DFT results

Task: estimate the HSE06 ΔSCF on r²SCAN+rVV10 geometries result for a surface Hf atom (bonded to 4 O and 2 F, and to O of the adsorbate; 1.0 Å below the adsorbate-free surface's top heavy atom) beside intact adsorbed acetylacetone (enol) on fluorinated monoclinic HfO2(001), with 7.6 bridging F per nm² (coverage 0.95 per nm²) (remark: its lab check passed, but had no case like this; one of several forms of this termination; the surface is metastable, as it has a lower form; its calibration, in a metal, may not carry over; less sure for a transition metal in a compound).
Answer: E_B(Hf 4f7/2) (adsorbate-free surface E_vac = 0, calibrated to one experimental line) 22.72 eV

Task: estimate the r²SCAN ΔSCF on r²SCAN+rVV10 geometries result for a Hf atom (bonded to 4 N, and to 2 Si of the surface) of intact adsorbed Hf(NEtMe)4 on clean C54 TiSi2(001) surface (adsorption density 0.64 nm⁻²) (remark: its lab check passed, but had no case like this; the thin slab distorts; the surface is metastable, as it has a lower form; its calibration, in a metal, may not carry over; less sure for a transition metal in a compound).
Answer: BE(Hf 4f7/2) relative to the Fermi edge with single-line experimental calibration 15.68 eV

Q: What does PBEsol ΔSCF on r²SCAN+rVV10 geometries give for a Hf atom (in a molecule with no bond to the surface; bonded to 4 O) of intact adsorbed Hf(OtBu)4 on β-Si3N4(0001) termination carrying 6.0 NH2 + 6.0 NH per nm² (adsorption density 0.67 nm⁻²) (remark: its lab check passed, but had no case like this; its calibration, in a metal, may not carry over; less sure for a transition metal in a compound)?
A: The E_B(Hf 4f7/2) (adsorbate-free surface E_vac = 0, calibrated to one experimental line) is 20.39 eV.

Task: estimate the RPBE ΔSCF on r²SCAN+rVV10 geometries result for a Hf atom (bonded to 4 I, and to 3 Si and 4 Ni of the surface) of intact adsorbed HfI4 on bare NiSi(010), in the setting Pnma, whose b is the shortest axis (coverage 0.89 per nm²) (remark: its lab check passed, but had no case like this; the thin slab distorts; the surface is metastable, as it has a lower form; partly dissociated, with a bond stretched by over 18%; its calibration, in a metal, may not carry over; at best metastable, as a reacted form is lower; less sure for a transition metal in a compound).
Answer: BE(Hf 4f7/2) relative to the Fermi edge with single-line experimental calibration 15.32 eV

Q: What does r²SCAN ΔSCF on r²SCAN+rVV10 geometries give for a Hf atom (bonded to 3 N and 2 C, and to 2 O of the surface) of intact adsorbed HfCp(NMe2)3 on hydroxylated m-ZrO2(-111) at a bridging OH coverage of 4.5 nm⁻² (adsorption density 0.75 nm⁻²) (remark: its lab check passed, but had no case like this; partly dissociated, with a bond stretched by over 18%; its calibration, in a metal, may not carry over; at best metastable, as a reacted form is lower; a bond of the surface opens; less sure for a transition metal in a compound)?
A: The E_B(Hf 4f7/2) (adsorbate-free surface E_vac = 0, calibrated to one experimental line) is 20.65 eV.

Q: What does PBEsol ΔSCF on r²SCAN+rVV10 geometries give for a Hf atom (in a molecule with no bond to the surface; bonded to 3 N and 5 C) of intact adsorbed HfCp(NMe2)3 on (101) surface of α-cristobalite SiO2 bearing 2.4 trimethylsiloxy and 2.4 OH groups per square nanometer (adsorption density 0.61 nm⁻²) (remark: its lab check passed, but had no case like this; one of several forms of this termination; its calibration, in a metal, may not carry over; less sure for a transition metal in a compound)?
A: The E_B(Hf 4f7/2) (adsorbate-free surface E_vac = 0, calibrated to one experimental line) is 19.43 eV.

Q: What does r²SCAN ΔSCF on r²SCAN+rVV10 geometries give for a Hf atom (bonded to 3 N and 5 C) of intact adsorbed HfCp(NMe2)3 on pristine InP(110) (adsorption density 0.68 nm⁻²) (remark: its lab check passed, but had no case like this; its calibration, in a metal, may not carry over; less sure for a transition metal in a compound)?
A: The E_B(Hf 4f7/2) (adsorbate-free surface E_vac = 0, calibrated to one experimental line) is 21.12 eV.